Calculated properties

formula & symmetry & functional & remark & energy relative to the composition-weighted average of InAlPAs and InAlPSb in their Pm forms [meV per atom] \\
\hline
In4Al4P4Sb3As & Cm & B3LYP & doubtful: it includes the strain energy of another functional's geometry & -5.237 \\